DFT results

With MACE-MPA-0 (machine-learned potential), we obtain for NbScLu2O7 in Cmcm (remark: without LO-TO splitting) a top zone-centre optical mode of 934 1/cm.